Simulation summary

HSE06 gives the YPd2Ge2(100) surface (space group I4/mmm) (t_film = 4.2 Å) (remark: doubtful) a density of states within about 0.2 eV of the Fermi level of 0.484 states/eV per atom.

HSE06 gives the SrPdAgAs2(100) surface (space group P4/nmm) (t_film = 8.8 Å) a work function of 4.07 eV.

SevenNet-l3i5 (machine-learned potential) gives a neutral U-on-Co antisite in UCoGa5 (space group P4/mmm) (28-atom cell, from the pure elements) a formation energy of 3.37 eV.

HSE06 predicts that the lanthanum orthovanadate(001) surface (space group I41/a) (t_film = 11.9 Å) has a mean distance to the nearest neighbour of 1.826 Å, a distance between the film's outermost nuclei of 10.69 Å and a shortest distance between two atoms of 1.671 Å.

r2SCAN+rVV10 predicts that Ta4W4Mo3 (space group C2/m) has a density of states within about 0.4 eV of the Fermi level of 0.518 states/eV per atom.

r²SCAN gives Hf5IrGa2 (space group Fmmm) a lattice constant a of 9.736 Å, a lattice constant b of 9.736 Å and a lattice constant c of 12.98 Å.

HSE06 gives NaP3O8 (space group C2/m) a computed band gap of 6.80 eV.

MACE-MPA-0 (machine-learned potential) gives PbBiPO5 (space group P-1) a formation energy of -1.97 eV per atom.

r2SCAN+D3(BJ)-ATM gives a neutral Ru antisite on the Ge site in Zr4Ru7Ge6 (space group Im-3m) (34-atom supercell) a density of states within about 0.4 eV of the Fermi level of 0.516 states/eV per atom.

PBEsol gives the W4Mo(100) surface (space group I4/m) (t_film = 3.5 Å) a density of states within about 0.2 eV of the Fermi level of 0.851 states/eV per atom.

MS2 gives CrFeSi (space group F-43m) (remark: doubtful: the gap is so narrow that the bands may be inverted) a mean electron effective mass of 0.30 electron masses.

PBEsol gives Ni6Cu5Al (space group Immm) an elastic Debye temperature of 437.9 K.

r²SCAN predicts that the RbC(010) surface (space group Pnma) (t_film = 4.7 Å) (remark: doubtful) has a computed band gap of 2.60 eV.

PBEsol predicts that the (101) surface of BaGd2PdO5 (space group P4/mbm) (6.5 Å film) has a computed band gap of 0.74 eV.

PBEsol gives a substitutional Pt impurity at the Ni site in Sc2Ni2O7 (space group Fd-3m) (1/8 substitution) a substitution energy of 0.55 eV.

MACE-MPA-0 (machine-learned potential) predicts that a substitutional Cu impurity at the Ir site (site 3 of 3) in Ca2Ir4NiP3 (space group P-4m2) (1/12 substitution) has a substitution energy of 0.08 eV.